Calculated properties

When interstitial B (Bᵢ) in cristobalite-like germanium diselenide [I-42d, tetragonal] is calculated with HSE06, the nearest-neighbor B-Se distance (charge state 0) is 1.90 Å and the nearest-neighbor B-Se distance (charge state -1) is 1.90 Å.

We ran r²SCAN on PBEsol geometries on titanium replacing tungsten at the pure edge (1/2)⟨111⟩ dislocation in cubic tungsten [Im-3m, cubic] (Burgers vector 1/2⟨111⟩, line along ⟨112⟩, glide plane (110), one defect per 7.7 Å of line) (remark: this method missed its lab check) and found that its defect–dislocation binding energy, positive for attraction is 0.35 eV.